Calculations on an O vacancy with added 2 H near the interface of Al2O3 on As-terminated In0.5Ga0.5As(001) (1.0 Å into the amorphous Al2O3 from interface 1, the upper As-terminated (001) face of In0.5Ga0.5As against Al2O3) with DFT-HSE06 (remark: one site in one model; one charge is only metastable; the passivant doesn't stay bonded at the defect; includes a wider rearrangement of the stack; this method missed its lab check) yield an energy of the +2/0 transition level relative to the valence-band edge of In₀.₅Ga₀.₅As of -0.80 eV.